DFT results

Q: What does transition-state theory on r2SCAN+rVV10 give for the reaction [C5H7O2]* + Mo(C6H6)2 → [C5H7O2]Mo(C6H6)* + C6H6 at a full inhibitor layer of acetylacetone (enol) (bound by Hacac + OH* → C5H7O2* + H2O; 3.6 per nm²), less one molecule per cell, on amorphous Al2O3 with 7.2 OH/nm² (1.11 nm² slab cell, gas phase at 10 Pa) (remark: not checked against measurements; a lower path may exist; a structure isn't fully relaxed; an unconfirmed saddle; one patch of a glass that a learned potential made; the slab has a lower form; with estimated vibrations)?
A: The log10 of the reaction probability per surface collision at 250 °C is -20.6.

Task: estimate the transition-state theory with Eckart tunneling on ωB97M-V//ωB97X-D3(BJ) result for the gas-phase reaction Ru(C2H5)Cp(CO) + Si(OH)(OSiH3)3 → RuH(OSi(OSiH3)3)(C2H5)Cp(CO) (second reactant: a molecular model of a lone silanol; surface modeled: silica) (remark: not checked against measurements).
Answer: log10 of the fraction of collisions leading to reaction at 100 °C (high-pressure limit) -17.0, log10 of the fraction of collisions leading to reaction at 200 °C (high-pressure limit) -15.2, log10 of the fraction of collisions leading to reaction at 300 °C (high-pressure limit) -14.0 and log10 of the fraction of collisions leading to reaction at 400 °C (high-pressure limit) -13.1

Task: estimate the transition-state theory on r2SCAN+rVV10 result for the reaction MoOCl4 → MoOCl2* + Cl* + Cl* (in which further bonds part too) on bare C54-TiSi2(001) (1.57 nm² cell, gas at 10 Pa) (remark: this method missed its lab check on sticking probabilities; a lower, reacted state exists; an upper limit; no saddle was found; other bonds change too; the slab has a lower form).
Answer: log10 of the reaction probability per surface collision at 250 °C 0.0

Q: What does transition-state theory with Eckart tunneling on ωB97M-V//ωB97X-D3(BJ) give for the homogeneous gas reaction in which SnCl4 and Al(CH3)3 swap ligands to yield Sn(CH3)Cl3 and Al(CH3)2Cl (remark: not checked against measurements; overstated, as the saddle lies below the reactants)?
A: The log10 of the fraction of collisions leading to reaction at 100 °C (high-pressure limit) is -4.8, the log10 of the fraction of collisions leading to reaction at 200 °C (high-pressure limit) is -4.9, the log10 of the fraction of collisions leading to reaction at 300 °C (high-pressure limit) is -5.0 and the log10 of the fraction of collisions leading to reaction at 400 °C (high-pressure limit) is -5.0.